crystal	case	functional	remark	result
GaN	Ga-site Be paired with Ga-site Si, charge 0, Cs symmetry, local vibrational mode: the 2nd highest of 9, mainly a stretch of N-Si	r²SCAN	may lie within the host's longitudinal optical band	ν_harm 770 cm^-1; harmonic wavenumber for ²⁸Si → ³⁰Si isotopic substitution at the Si atom of the defect 768 cm^-1; harmonic frequency ω with nitrogen-15 substituted for one nitrogen-14 atom at a distance of 1.78 Å from the defect's silicon 757 cm^-1
cluster of 3 antimony atoms on a (0001)-oriented 4H-SiC substrate passivated with one H per uppermost Si atom	energetically best mounded or standing shape	r2SCAN+rVV10	-	minimum Sb–Sb distance within the cluster 2.70 Å; shortest bond length to surface H 3.16 Å; net Bader charge of the cluster 0.03 e; total Hirshfeld spin moment of the cluster 0.9 Bohr magnetons; metal–support adhesion energy of the whole cluster, with the free cluster held in its adsorbed shape (positive if bound) 0.33 eV